Crystal  Symmetry  Theory  Result
Ni8Cu3Ga4Sn2Ge2  R-3m  DFT (r2SCAN)  density 8.63 g/cm³; energy above competing phases 40 meV/atom; cohesive energy 4.16 eV/atom; states at Fermi level 0.37 per eV per atom
Ac3Sb2N  Pnma  r²SCAN+rVV10  net magnetic moment 0.0 μB per atom